Computed values

With PBE, we obtain for TiTaNi$_{4}$ (#216) a ΔE$_{f}$ of -0.30 eV/atom.